Simulation summary

formula	case	method	remark	result
gaseous WHCl3	name: trichlorohydridotungsten	ωB97M-V//ωB97X-D3(BJ)	-	spin multiplicity of the lowest electronic state 3
gaseous PtO	name: platinum monoxide	ωB97M-V//ωB97X-D3(BJ)	-	spin multiplicity of the lowest electronic state 3
gaseous WClBr	name: bromochlorotungsten	ωB97M-V//ωB97X-D3(BJ)	a ground state's spin is unsure	spin multiplicity of the lowest electronic state 5
gaseous Ti(O)H⁺	cation of: hydridooxotitanium	ωB97M-V//ωB97X-D3(BJ)	-	spin multiplicity of the lowest electronic state 1
gaseous P(SH)⁺	cation of: (sulfanyl)phosphorus	ωB97M-V//ωB97X-D3(BJ)	-	spin multiplicity of the lowest electronic state 2
gaseous WHBr3	-	ωB97M-V//PBE0-D3(BJ)	-	ground-state spin multiplicity, M = 2S + 1 3
gaseous Si(OtBu)2	name: bis(tert-butoxo)silicon	ωB97M-V//ωB97X-D3(BJ)	-	spin multiplicity of the lowest electronic state 1
gaseous AlMe(NHtBu)⁺	cation of: (tert-butylamido)(methyl)aluminium	ωB97M-V//ωB97X-D3(BJ)	-	spin multiplicity of the lowest electronic state 1
gaseous CHClI⁺	cation of: chloroiodomethyl radical	ωB97M-V//ωB97X-D3(BJ)	-	spin multiplicity of the lowest electronic state 1
gaseous WHCl4	-	ωB97M-V//PBE0-D3(BJ)	-	ground-state spin multiplicity, M = 2S + 1 2
gaseous GeH2(NMe2)⁺	cation of: (dimethylamido)dihydridogermanium	ωB97M-V//ωB97X-D3(BJ)	-	spin multiplicity of the lowest electronic state 1
gaseous MoF4⁻	anion of: molybdenum tetrafluoride	ωB97M-V//ωB97X-D3(BJ)	-	spin multiplicity of the lowest electronic state 4
gaseous Ca(O2CH)⁻	anion of: (formato)calcium	ωB97M-V//ωB97X-D3(BJ)	-	spin multiplicity of the lowest electronic state 1
gaseous WH3	name: tungsten trihydride	ωB97M-V//ωB97X-D3(BJ)	-	spin multiplicity of the lowest electronic state 4
gaseous OsOF	name: fluorooxoosmium	ωB97M-V//ωB97X-D3(BJ)	-	spin multiplicity of the lowest electronic state 2
gaseous CoCp2	-	ωB97M-V//PBE0-D3(BJ)	a ground state's spin is unsure	ground-state spin multiplicity, M = 2S + 1 2
gaseous NiCl(OH)	name: chloro(hydroxo)nickel	ωB97M-V//ωB97X-D3(BJ)	-	spin multiplicity of the lowest electronic state 3
gaseous MoCpCl(CO)⁻	anion of: carbonylchloro(cyclopentadienyl)molybdenum	ωB97M-V//ωB97X-D3(BJ)	-	spin multiplicity of the lowest electronic state 2
gaseous SnH2(SiH3)⁺	cation of: dihydrido(silyl)tin	ωB97M-V//ωB97X-D3(BJ)	-	spin multiplicity of the lowest electronic state 1
gaseous NiI	-	ωB97M-V//PBE0-D3(BJ)	spin-orbit coupling is treated only roughly	ground-state spin multiplicity, M = 2S + 1 2
gaseous MoCl(NMe2)⁺	cation of: chloro(dimethylamido)molybdenum	ωB97M-V//ωB97X-D3(BJ)	-	spin multiplicity of the lowest electronic state 4
gaseous Rh(MeCp)	name: (methylcyclopentadienyl)rhodium	ωB97M-V//ωB97X-D3(BJ)	-	spin multiplicity of the lowest electronic state 3
gaseous Rh(O2CH)3⁻	anion of: tris(formato)rhodium	ωB97M-V//ωB97X-D3(BJ)	-	spin multiplicity of the lowest electronic state 2
gaseous RuO2F⁻	anion of: fluorodioxoruthenium	ωB97M-V//ωB97X-D3(BJ)	-	spin multiplicity of the lowest electronic state 1